Calculated properties

At the LAK on r2SCAN geometries level, an In atom (bonded to 5 O; 2.96 Å from the defect) at an O vacancy holding two H (charge +2; as one H on metal and a hydroxyl; the missing O was bonded to 1 In, 1 Ga and 1 Zn; nearest metals Zn at 1.9 Å, Ga at 2.0 Å, In at 2.5 Å, Ga at 2.7 Å and Ga at 3.1 Å) in amorphous-phase InGaZnO$_{4}$ (remark: such values missed their lab check, which had only other elements; a learned potential made the glass) shows a C_Q (e²qQ/h) of ¹¹⁵In of 171 MHz.